Calculated properties

CoPtSi4 (space group R-3m) by GGA-PBEsol -> density of states within about 0.2 eV of the Fermi level 0.185 states/eV per atom
AgAu (space group R-3m), input structure in space group R-3m by GGA-PBE -> density of states within about 0.2 eV of the Fermi level 0.276 states/eV per atom, mean Fermi velocity 12.96 10⁵ m/s
ZrMoS4 (space group P2/m) by rVV10 -> density of states within about 0.2 eV of the Fermi level 0.595 states/eV per atom, spin polarisation near the Fermi level 6.83 %, largest spin moment on one atom 0.425 μB
WN (space group P6_3mc) by PW91 -> density of states within about 0.2 eV of the Fermi level 0.697 states/eV per atom
TiTa (space group Pm-3m) by SCAN -> density of states within about 0.2 eV of the Fermi level 1.895 states/eV per atom, mean Fermi velocity 3.948 10⁵ m/s
Ru6NbTa (space group P4/mmm), +0.8% equibiaxial strain in (001) by LAK -> density of states within about 0.2 eV of the Fermi level 1.023 states/eV per atom
ScVBr6 (space group P-31m), +2% uniaxial strain along [1-100] by r²SCAN+rVV10 -> density of states within about 0.2 eV of the Fermi level 0.672 states/eV per atom, spin polarisation near the Fermi level 100 %, largest spin moment on one atom 1.944 μB
Ag2In (space group Cm), +2.4% biaxial strain in the (001) plane, other dimensions held by LDA -> density of states within about 0.2 eV of the Fermi level 0.235 states/eV per atom, energy relative to the unstrained cell 14.18 meV/atom, mean in-plane stress, positive in tension 4.898 GPa
BaSrZrNbO6 (space group F-43m), +0.8% biaxial strain in the (110) plane by GGA-PBEsol -> density of states within about 0.2 eV of the Fermi level 0.206 states/eV per atom, energy relative to the unstrained cell 1.606 meV/atom, mean in-plane stress, positive in tension 2.417 GPa
GaB2N2As (space group P3m1) by GGA-PBE -> density of states within about 0.2 eV of the Fermi level 0.040 states/eV per atom
PdLa (space group Cmcm), cell parameters taken from LaAu by GGA-PBEsol -> density of states within about 0.2 eV of the Fermi level 0.810 states/eV per atom, mean Fermi velocity 4.660 10⁵ m/s
VScLiS4 (space group P2/m) by GGA-PBEsol -> density of states within about 0.2 eV of the Fermi level 0.542 states/eV per atom, spin polarisation near the Fermi level 91.92 %, largest spin moment on one atom 1.038 μB